{"formula": "m-HfO₂(001) on a-SiO₂", "case": "interstitial H (charge -1; 3.1 Å into the amorphous SiO2 from the interface; nearest its centre are H at 0.0 Å, Si at 1.5 Å and O at 2.5 Å) in a stack", "xc": "PBEsol on HSE06 geometries", "remark": "atoms' shifts narrowly missed their lab check; one small model of the interface", "initial-state contribution to the defect-induced Si 2p binding-energy shift ΔEB of an individual atom 2.8 Å from the defect center (algebraically higher of 2 distinct shifts at that distance) [eV]": -0.16, "initial-state contribution to the defect-induced O 1s binding-energy shift of an atom 3.1 Å from the defect's center [eV]": -0.47, "initial-state contribution to the defect-induced O 1s binding-energy shift of an atom 3.2 Å from the defect's center [eV]": -0.20, "initial-state contribution to the defect-induced O 1s binding-energy shift of an atom 3.5 Å from the defect's center [eV]": -0.13, "initial-state contribution to the defect-induced Si 2p binding-energy shift of an atom 3.5 Å from the defect's center [eV]": -0.17, "initial-state contribution to the defect-induced Si 2p binding-energy shift of an atom 3.7 Å from the defect's center [eV]": -0.11}
{"formula": "HfO₂/SiO₂/Si₀.₇₅Ge₀.₂₅(001) (channel strained to Si)", "case": "Si vacancy with added 3 H (charge +1; 2.9 Å into the Si0.75Ge0.25 from the Si0.75Ge0.25/SiO2 interface at the channel's upper face; nearest its centre are H at 1.0 Å, H at 1.2 Å and H at 1.2 Å) in a stack", "xc": "PBEsol on HSE06 geometries", "remark": "atoms' shifts narrowly missed their lab check; one small model of the interface; the alloy is an ordered stand-in", "defect-induced Si 2p XPS binding energy shift in the initial-state approximation for the one atom of the lower-valued of 2 types located 2.5 Å from the center of the defect [eV]": -0.18, "initial-state contribution to the defect-induced Si 2p binding-energy shift ΔEB of an individual atom 2.5 Å from the defect center (algebraically higher of 2 distinct shifts at that distance) [eV]": -0.05, "initial-state contribution to the defect-induced Si 2p binding-energy shift of an atom 2.6 Å from the defect's center [eV]": -0.09, "initial-state contribution to the defect-induced Si 2p binding-energy shift of an atom 2.9 Å from the defect's center [eV]": 0.53, "defect-induced initial-state Si 2p binding-energy shift averaged over 2 atoms 3.8 Å from the defect center [eV]": 0.17, "initial-state contribution to the defect-induced Ge 2p binding-energy shift of an atom 3.8 Å from the defect's center [eV]": 0.11}
{"formula": "SiO₂ with an underlying Si₃N₄ layer", "case": "Si dangling bond (backed by two N and one O) with As in place of the Si (charge 0; 0.4 Å into the amorphous Si3N4 from the interface; nearest its centre are As at 0.0 Å, O at 1.8 Å and N at 1.8 Å) in a stack", "xc": "PBEsol on HSE06 geometries", "remark": "atoms' shifts narrowly missed their lab check; one small model of the interface", "initial-state contribution to the defect-induced Si 2p binding-energy shift of an atom 3.7 Å from the defect's center [eV]": 0.05, "initial-state contribution to the defect-induced N 1s binding-energy shift of an atom 3.7 Å from the defect's center [eV]": -0.08}
{"formula": "amorphous SiO₂ on single-layer MoS₂", "case": "O vacancy (charge 0; 7.6 Å into the amorphous SiO2 from the interface; nearest its centre are Si at 1.4 Å, Si at 1.4 Å and O at 2.3 Å) in a stack", "xc": "PBEsol on HSE06+D3(BJ) geometries", "remark": "atoms' shifts narrowly missed their lab check; one small model of the interface", "defect-induced initial-state Si 2p binding-energy shift averaged over 2 atoms 1.4 Å from the defect center [eV]": -0.15, "initial-state contribution to the defect-induced O 1s binding-energy shift of an atom 2.3 Å from the defect's center [eV]": 0.09, "initial-state contribution to the defect-induced O 1s binding-energy shift of an atom 2.4 Å from the defect's center [eV]": -0.06, "initial-state contribution to the defect-induced O 1s binding-energy shift of an atom 2.5 Å from the defect's center [eV]": 0.04, "mean initial-state O 1s core-level shift (CLS) in binding energy due to the defect for 2 atoms at 2.6 Å from its centre (lower in value of 2 inequivalent sets there) [eV]": -0.03, "initial-state contribution to the defect-induced O 1s binding-energy shift ΔEB of an individual atom 2.6 Å from the defect center (algebraically higher of 2 distinct shifts at that distance) [eV]": 0.15}
{"formula": "Si(001) with an overlayer of SiO₂", "case": "Si dangling bond (backed by three O) with Al in place of the Si (charge 0; 3.2 Å into the amorphous SiO2 from the interface; nearest its centre are Al at 0.0 Å, O at 1.7 Å and O at 1.7 Å) in a stack", "xc": "PBEsol on HSE06 geometries", "remark": "atoms' shifts narrowly missed their lab check; one small model of the interface", "initial-state contribution to the defect-induced Si 2p binding-energy shift of an atom 3.1 Å from the defect's center [eV]": -0.19, "defect-induced initial-state O 1s binding-energy shift averaged over 2 atoms 3.5 Å from the defect center [eV]": 0.01, "initial-state contribution to the defect-induced O 1s binding-energy shift of an atom 3.6 Å from the defect's center [eV]": -0.03, "initial-state contribution to the defect-induced O 1s binding-energy shift of an atom 3.8 Å from the defect's center [eV]": -0.04, "initial-state contribution to the defect-induced Si 2p binding-energy shift of an atom 3.8 Å from the defect's center [eV]": 0.07, "initial-state contribution to the defect-induced O 1s binding-energy shift of an atom 3.9 Å from the defect's center [eV]": -0.05}
{"formula": "epi-Si₀.₅Ge₀.₅ on (001) Si with no strain relaxation", "case": "Si vacancy (charge 0; 3.4 Å into the Si from the interface; nearest its centre are Si at 2.0 Å, Si at 2.1 Å and Si at 2.1 Å) in a stack", "xc": "PBEsol on HSE06 geometries", "remark": "atoms' shifts narrowly missed their lab check; one small model of the interface", "initial-state contribution to the defect-induced Si 2p binding-energy shift of an atom 2.0 Å from the defect's center [eV]": 0.40, "defect-induced initial-state Si 2p binding-energy shift averaged over 3 atoms 2.1 Å from the defect center [eV]": 0.37, "initial-state contribution to the defect-induced Si 2p binding-energy shift of an atom 3.5 Å from the defect's center [eV]": 0.21, "defect-induced initial-state Si 2p binding-energy shift averaged over 3 atoms 3.6 Å from the defect center [eV]": 0.21, "defect-induced initial-state Si 2p binding-energy shift averaged over 6 atoms 3.8 Å from the defect center [eV]": -0.11, "defect-induced initial-state Si 2p binding-energy shift averaged over 2 atoms 3.9 Å from the defect center [eV]": -0.11}
{"formula": "SiO₂ on the basal planes of 4H-SiC", "case": "O vacancy with added F (charge 0; spin moment 1 μB; 1.0 Å into the amorphous SiO2 from the interface at the Si face (0001) of 4H-SiC; nearest its centre are F at 0.1 Å, Si at 1.7 Å and Si at 2.2 Å) in a stack", "xc": "PBEsol on HSE06 geometries", "remark": "atoms' shifts narrowly missed their lab check; one small model of the interface", "initial-state contribution to the defect-induced Si 2p binding-energy shift of an atom 1.7 Å from the defect's center [eV]": 0.64, "initial-state contribution to the defect-induced Si 2p binding-energy shift of an atom 2.2 Å from the defect's center [eV]": -0.09, "defect-induced initial-state O 1s binding-energy shift averaged over 2 atoms 2.6 Å from the defect center [eV]": 0.45, "initial-state contribution to the defect-induced O 1s binding-energy shift of an atom 2.7 Å from the defect's center [eV]": 0.42, "initial-state contribution to the defect-induced C 1s binding-energy shift of an atom 2.8 Å from the defect's center [eV]": 0.20, "initial-state contribution to the defect-induced C 1s binding-energy shift of an atom 2.9 Å from the defect's center [eV]": 0.17}
{"formula": "atomistic model 2 of the all-amorphous SiO₂-on-InGaZnO₄ stack", "case": "O vacancy with added N (charge 0; spin moment 1 μB; 1.8 Å into the amorphous SiO2 from the interface; nearest its centre are N at 0.0 Å, Si at 1.7 Å and In at 2.1 Å) in a stack", "xc": "PBEsol on HSE06 geometries", "remark": "atoms' shifts narrowly missed their lab check; one small model of the interface", "defect-induced Si 2p XPS binding energy shift in the initial-state approximation for the one atom of the lower-valued of 2 types located 3.4 Å from the center of the defect [eV]": -0.01, "initial-state contribution to the defect-induced Si 2p binding-energy shift ΔEB of an individual atom 3.4 Å from the defect center (algebraically higher of 2 distinct shifts at that distance) [eV]": 0.10, "initial-state contribution to the defect-induced Si 2p binding-energy shift of an atom 3.5 Å from the defect's center [eV]": 0.01, "initial-state contribution to the defect-induced O 1s binding-energy shift of an atom 3.8 Å from the defect's center [eV]": 0.04}
{"formula": "SiO₂-capped Si₀.₇₅Ge₀.₂₅(001) pseudomorphically strained to silicon", "case": "O vacancy (charge 0; 1.8 Å into the amorphous SiO2 from the interface; nearest its centre are Si at 1.4 Å, Si at 1.4 Å and O at 2.4 Å) in a stack", "xc": "PBEsol on HSE06 geometries", "remark": "atoms' shifts narrowly missed their lab check; one small model of the interface; the alloy is an ordered stand-in", "defect-induced Si 2p XPS binding energy shift in the initial-state approximation for the one atom of the lower-valued of 2 types located 1.4 Å from the center of the defect [eV]": -0.27, "initial-state contribution to the defect-induced Si 2p binding-energy shift ΔEB of an individual atom 1.4 Å from the defect center (algebraically higher of 2 distinct shifts at that distance) [eV]": -0.09, "initial-state contribution to the defect-induced O 1s binding-energy shift of an atom 2.4 Å from the defect's center [eV]": 0.07, "initial-state contribution to the defect-induced O 1s binding-energy shift of an atom 2.5 Å from the defect's center [eV]": 0.03, "defect-induced O 1s XPS binding energy shift in the initial-state approximation for the one atom of the lower-valued of 2 types located 2.6 Å from the center of the defect [eV]": -0.08, "initial-state contribution to the defect-induced O 1s binding-energy shift ΔEB of an individual atom 2.6 Å from the defect center (algebraically higher of 2 distinct shifts at that distance) [eV]": -0.01}
{"formula": "Si4O5N2 on Si(001)", "case": "Si dangling bond (backed by three Si, a centre of the Pb family) with N in place of the Si (charge 0; 0.8 Å into the Si from the interface; nearest its centre are N at 0.0 Å, Si at 1.8 Å and Si at 1.8 Å) in a stack", "xc": "PBEsol on HSE06 geometries", "remark": "atoms' shifts narrowly missed their lab check; one small model of the interface", "defect-induced Si 2p XPS binding energy shift in the initial-state approximation for the one atom of the lower-valued of 2 types located 1.8 Å from the center of the defect [eV]": 0.65, "initial-state contribution to the defect-induced Si 2p binding-energy shift ΔEB of an individual atom 1.8 Å from the defect center (algebraically higher of 2 distinct shifts at that distance) [eV]": 0.97, "initial-state contribution to the defect-induced Si 2p binding-energy shift of an atom 1.9 Å from the defect's center [eV]": 0.97, "initial-state contribution to the defect-induced N 1s binding-energy shift of an atom 2.8 Å from the defect's center [eV]": 0.19, "initial-state contribution to the defect-induced N 1s binding-energy shift of an atom 3.0 Å from the defect's center [eV]": 0.11, "initial-state contribution to the defect-induced N 1s binding-energy shift of an atom 3.1 Å from the defect's center [eV]": 0.07}
{"formula": "HfO₂/SiO₂/Si(001)", "case": "Si dangling bond (backed by two Si and one O) with B in place of the Si (charge 0; 1.0 Å into the Si from the Si/SiO2 interface at the channel's upper face; nearest its centre are B at 0.0 Å, O at 1.4 Å and Si at 2.1 Å) in a stack", "xc": "PBEsol on HSE06 geometries", "remark": "atoms' shifts narrowly missed their lab check; one small model of the interface", "defect-induced Si 2p XPS binding energy shift in the initial-state approximation for the one atom of the lower-valued of 2 types located 3.7 Å from the center of the defect [eV]": -0.02, "initial-state contribution to the defect-induced Si 2p binding-energy shift ΔEB of an individual atom 3.7 Å from the defect center (algebraically higher of 2 distinct shifts at that distance) [eV]": 0.04, "initial-state contribution to the defect-induced O 1s binding-energy shift of an atom 3.8 Å from the defect's center [eV]": 0.00, "defect-induced initial-state Si 2p binding-energy shift averaged over 5 atoms 3.8 Å from the defect center [eV]": -0.01, "initial-state contribution to the defect-induced Si 2p binding-energy shift of an atom 3.9 Å from the defect's center [eV]": -0.02}
{"formula": "HfO2 on Si(001)", "case": "Si dangling bond (backed by three Si) with added OH (charge 0; 0.5 Å into the amorphous HfO2 from the interface; nearest its centre are O at 0.5 Å, H at 1.0 Å and Si at 1.3 Å) in a stack", "xc": "PBEsol on HSE06 geometries", "remark": "atoms' shifts narrowly missed their lab check; one small model of the interface", "initial-state contribution to the defect-induced Si 2p binding-energy shift of an atom 4.5 Å from the defect's center [eV]": 0.00, "initial-state contribution to the defect-induced O 1s binding-energy shift of an atom 4.5 Å from the defect's center [eV]": -0.03, "defect-induced initial-state Si 2p binding-energy shift averaged over 3 atoms 4.6 Å from the defect center [eV]": -0.02}